| Crystal | Space group | Functional | Result |
|---|---|---|---|
| manganese aluminum tungsten oxide (MnAlW2O8) | No. 7 | r²SCAN+U | mh* at 30° from [101] 21 mₑ; hole effective mass along the b axis 25 mₑ |
| MgGeTe2 | No. 166 | r²SCAN+rVV10 | in-plane (ab) hole effective mass 0.70 mₑ; effective mass of holes in the c direction 0.63 mₑ |